First-principles data

| crystal | symmetry | method | incompressibility [GPa] |
|---|---|---|---|
| In2Ga2S3Se | R3m | rVV10 | 32 |